{"compound": "second transition state in the aqueous cleavage of the Ga-As bond of Ga(OH)2(H2O)-AsH2 (a cluster model of GaAs) by acetic acid", "system": "3 further explicit waters, etchant at 1 mol/L, a path on which the metal first binds the new group; at this point: H transfer", "method": "B3LYP-D4/C-PCM", "Ga–As distance to the leaving group [Å]": 2.434, "imaginary-mode frequency νi (magnitude) [1/cm]": 955}